Calculated properties

Compound & Symmetry & System & Method & Result \\
\hline
tetragonal Sc8Te & I4/mmm, no. 139 & (310) surface plane & r2SCAN+rVV10 & surface formation energy 1.23 J/m^2 \\
orthorhombic FeB & Cmcm, no. 63 & (111) surface plane & r2SCAN meta-GGA & O adsorption energy (r2SCAN) -0.737 eV \\
tetragonal RuBi31O32Se16 & P4mm, no. 99 & - & r2SCAN meta-GGA & ΔH_f -1.01 eV atom⁻¹ \\
langasite-type Zn3La3Ge2SbO14 & - & - & a fit to the RPA's screening (on r2SCAN's bands) & inverse screening length 1.40 Å⁻¹ \\